Calculated properties

According to PBEsol, LaMg2Cu2 [I4/mmm] has a B0 of 60 GPa.
According to rVV10, monoclinic Li2CS3 [P2_1/m] has a B0 of 26 GPa.
At the PET-OMat-S (machine-learned potential) level, tetragonal InCuSn2 [P4/mmm] shows a B0 of 51 GPa.
At the PBEsol level, triclinic Pd2NiPt6Co3 [P-1] shows a B0 of 250 GPa.
At the PBEsol level, rhombohedral SbInTe2 [R-3m] shows a B0 of 41 GPa.
At the PBEsol level, cubic BiSnNb6 [Pm-3] shows a B0 of 174 GPa.
At the PBEsol level, tetragonal GaNb2PbSb2 [P-4m2] shows a B0 of 121 GPa.
At the BLYP level, tetragonal ZnMgLi2As2 [P-4m2] shows a B0 of 50 GPa.
According to SevenNet-0 (machine-learned potential), tetragonal Mo2Hf2C3 [I4/mmm] has a B0 of 226 GPa.
At the rev-vdW-DF2 level, tetragonal Zr2SiPTe2 [P-4m2] shows a B0 of 51 GPa.
At the MACE-MPA-0 (machine-learned potential) level, tetragonal SnPbTi2Zr2 [I4mm] shows a B0 of 106 GPa.
At the PBEsol level, tetragonal CuY2Mg [P4/mmm] shows a B0 of 52 GPa.
At the MACE-MPA-0 (machine-learned potential) level, monoclinic Sn3Si2Ge2C3 [Cm] shows a B0 of 82 GPa.
At the PET-OMAD-S (machine-learned potential) level, triclinic GaInAg2SeTe3 [P1] shows a B0 of 46 GPa.
According to PBEsol, LiZn2AlO4 [I-42m] has a B0 of 121 GPa.
At the B3LYP level, cubic ZnK2MgH6 [Fm-3m] shows a B0 of 40 GPa.
According to PBEsol, CaInAlCl6 [P312] has a B0 of 20 GPa.
At the PET-OMAD-S (machine-learned potential) level, tetragonal InAg2BSe4 [I-4] shows a B0 of 64 GPa.
According to PET-MAD-S 1.6 (machine-learned potential), cubic AuLi4Cl3 [Pm-3m] has a B0 of 32 GPa.
At the MACE-MPA-0+D3(BJ) (machine-learned potential) level, monoclinic Zn5BeSSe5 [Pm] shows a B0 of 68 GPa.
According to MACE-MPA-0 (machine-learned potential), tetragonal Al6AuCa [P4/mmm] has a B0 of 70 GPa.
According to r2SCAN, cubic BiGa4Sb3 [P-43m] has a B0 of 51 GPa.
According to PET-OMat-S (machine-learned potential), tetragonal Al3Fe4Ge [P4/mmm] has a B0 of 166 GPa.
According to SevenNet-l3i5 (machine-learned potential), CsRb3Na2P2 [P3m1] has a B0 of 15 GPa.